Calculated properties

crystal; space group; system; theory; VBM depth below vacuum [eV]
sodium cuprate(III) (NaCuO2); Cmcm; (021) facet; r2SCAN+U; 5.58
zinc silicon diphosphide (ZnSiP2); Pna21; (010) facet; DFT-r2SCAN; 5.72
wurtzite-derived Zn3MoN4(010) surface; -; -; DFT-r2SCAN; 5.54
Cs2Li4SrGe24P24; P4/m; (100) surface; r2SCAN+rVV10; 3.73